Calculated properties

compound  space group  theory  result
Ba2Te2S5  P-1  HSE  calculated minimum direct energy gap 1.35 eV; calculated energy gap including spin-orbit interaction 1.15 eV; calculated SOC-corrected minimum direct gap 1.35 eV
K2O2  Immm  HSE  calculated minimum direct energy gap 4.06 eV; calculated energy gap including spin-orbit interaction 3.91 eV
ZnCeBa2Se5  Cmc2_1  HSE  calculated minimum direct energy gap 1.72 eV; calculated energy gap including spin-orbit interaction 1.31 eV; calculated SOC-corrected minimum direct gap 1.57 eV
PdLi2NaF8  P2/m  HSE  calculated minimum direct energy gap 3.41 eV
La5AsP4  Immm  HSE  calculated minimum direct energy gap 0.45 eV; calculated energy gap including spin-orbit interaction 0.00 eV
LiH4IO6·H2O  P-1  HSE  calculated minimum direct energy gap 4.70 eV; calculated energy gap including spin-orbit interaction 4.71 eV; calculated SOC-corrected minimum direct gap 4.71 eV
Tl2HBr3  C2/c  HSE  calculated minimum direct energy gap 3.31 eV; calculated energy gap including spin-orbit interaction 3.05 eV; calculated SOC-corrected minimum direct gap 3.05 eV
Sn2CaCs3Br9  P-3m1  HSE  calculated minimum direct energy gap 2.63 eV; calculated energy gap including spin-orbit interaction 2.48 eV; calculated SOC-corrected minimum direct gap 2.48 eV
ZrCe2Li3Se6  C2/m  HSE  calculated minimum direct energy gap 0.49 eV
Na2TaNbSe4  P-6m2  r²SCAN  calculated minimum direct energy gap 1.10 eV; calculated energy gap including spin-orbit interaction 0.58 eV
PaLi4Se4  C2/m  HSE  calculated minimum direct energy gap 2.59 eV
Li2MnGe3O8  R-3m  HSE  calculated minimum direct energy gap 2.93 eV
PuSc2Cs3S6  C2/m  HSE  calculated minimum direct energy gap 2.28 eV
tetragonal InKRb2F6  -  r²SCAN  calculated minimum direct energy gap 6.51 eV
RuFeLaSrO6  Pc  HSE  calculated minimum direct energy gap 1.77 eV
V2AmO5  Pmmn  r²SCAN+U  calculated minimum direct energy gap 0.10 eV; calculated energy gap including spin-orbit interaction 0.00 eV
C13H9AlBCl6N  P-1  HSE  calculated minimum direct energy gap 2.56 eV; calculated energy gap including spin-orbit interaction 2.52 eV
TlAlCr2O8  C2/m  HSE  calculated minimum direct energy gap 3.63 eV; calculated energy gap including spin-orbit interaction 3.50 eV; calculated SOC-corrected minimum direct gap 3.62 eV
PuScCl5  C2/c  HSE  calculated minimum direct energy gap 0.67 eV
Mn3Sr4O8Cl2  I4/mmm  HSE  calculated minimum direct energy gap 1.74 eV
InScTl2F6  R-3  HSE  calculated minimum direct energy gap 4.08 eV; calculated energy gap including spin-orbit interaction 3.26 eV; calculated SOC-corrected minimum direct gap 3.91 eV
EuLi2GeO2S2  C2  HSE  calculated minimum direct energy gap 2.77 eV
TaK2F7  Pnma  HSE  calculated minimum direct energy gap 7.90 eV; calculated energy gap including spin-orbit interaction 7.86 eV; calculated SOC-corrected minimum direct gap 7.86 eV
Ga2PdBr4Cl4  C2/m  HSE  calculated minimum direct energy gap 2.89 eV; calculated energy gap including spin-orbit interaction 2.83 eV
(NH4)2S  Fm-3m  HSE  calculated minimum direct energy gap 5.01 eV; calculated energy gap including spin-orbit interaction 4.51 eV
LiCaBO3  Pbca  HSE  calculated minimum direct energy gap 7.04 eV; calculated energy gap including spin-orbit interaction 7.04 eV
TaIn2Br8  P-1  HSE  calculated minimum direct energy gap 1.20 eV
CsAgO2  Cmcm  HSE  calculated minimum direct energy gap 3.06 eV; calculated energy gap including spin-orbit interaction 2.78 eV
BiScP2O8  P-3m1  HSE  calculated minimum direct energy gap 5.24 eV; calculated energy gap including spin-orbit interaction 4.24 eV; calculated SOC-corrected minimum direct gap 4.25 eV
AgTeO4  P-1  HSE  calculated minimum direct energy gap 1.99 eV; calculated energy gap including spin-orbit interaction 1.75 eV
Fr2Cu3SnF12  R-3m  HSE  calculated minimum direct energy gap 4.67 eV; calculated energy gap including spin-orbit interaction 4.65 eV
C16H10Br2F4N2  P-1  HSE  calculated minimum direct energy gap 3.89 eV; calculated energy gap including spin-orbit interaction 3.75 eV